isolated W adatom on Mo(110) whose top layer contains Ru at a fraction of 1/4 / r²SCAN+rVV10 (remark: the added element's arrangement is assumed) / dTS(ad–Mo), shortest, lowest-barrier hop 2.31 Å / adatom height at the transition state of the easiest hop, relative to the clean surface's outermost atom 1.77 Å / Bader charge at the saddle point of the lowest-barrier hop -0.10 e / abs(ms) of the adatom from Hirshfeld partitioning, saddle point of the lowest-barrier hop 0.00 μ_B